Simulation summary

BEEF-vdW run on AlInB4SbAs5 (Cm) (remark: doubtful: it includes the strain energy of another functional's geometry) finished: energy of mixing ΔE_mix (reference states: Al2B4SbAs5 and In2B4SbAs5, both in space group Cm) = 45.13 meV atom⁻¹